Computed values

amorphous InGaZnO4 of low density (5.53 g/cm³), O atom (bonded to 3 In and 1 Ga at 1.84 to 2.35 Å), defect-free, quenched sample 3; LAK on r2SCAN geometries (remark: such values missed their lab check; a learned potential made the glass); ¹⁷O quadrupole coupling constant (C_Q): -3.43 MHz